Simulation summary

Task: estimate the HSE06 result for the point defect F_O in InGaZnO₄ (IGZO) (space group P2/m, No. 10) (with its cations ordered, in its lowest form at each charge) (remark: not checked against measurements).
Answer: V_rel (q = +1, E_F = VBM) 4.3 Å³, relaxation volume of the defect with charge +1, electron chemical potential at the CBM 8.0 Å³, dΔE_f/dε for (001) in-plane biaxial strain (positive in tension), q = +1, ε_F = 0 at the VBM 46 meV/% and slope of defect formation energy vs. tensile strain, uniaxial stress along [100], charge +1, Fermi level at the valence band edge 7 meV/%